- Li2NaCs2Br5 in P1: PBEsol+D3 calculated min. direct gap 4.212 eV
- Pt2Co3 in P-3m1: MACE-MPA-0 (machine-learned potential) cell volume per atom 13.2 Å³ per atom